Calculations on O_As point defect close to the Al2O3/In0.5Ga0.5As(001) interface, As-terminated on the In0.5Ga0.5As side (site 4.4 Å inside In0.5Ga0.5As from interface 1, where the upper (001) face of In0.5Ga0.5As, terminated by As, meets Al2O3, with 2 Ga and 2 In nearest neighbours) with TASK (remark: one site in one model; a metastable level in HSE06; the same calculation in HSE06 missed its lab check) yield an ε(+1/0) − E_VBM, In0.5Ga0.5As of 0.65 eV.